DFT results

At the r2SCAN level, the neutral point defect Hg_Cd (next to 4 Te) in monoclinic Cd4HgSeTe4 (Cm) (simulation box of 30 atoms) shows a mean outward shift of the defect site's first shell of neighbours of 0.008 Å and a largest shift of a host atom of 0.021 Å. At the r2SCAN level, a neutral Sc vacancy in ScRh3B4 (P63/m) (32-atom cell) shows a mean outward shift of the defect site's first shell of neighbours of -0.042 Å and a largest shift of a host atom of 0.170 Å. At the PBEsol level, a neutral Bi vacancy in CaCuBi (Pnma) (24-atom cell) (remark: doubtful: the result may have an error that comes from the set-up or the analysis) shows a mean outward shift of the defect site's first shell of neighbours of -0.042 Å. At the r2SCAN level, the neutral point defect Va_As in rhombohedral ThCdNAs (R-3m) (simulation box of 32 atoms) shows a mean outward shift of the defect site's first shell of neighbours of -0.175 Å and a largest shift of a host atom of 0.463 Å.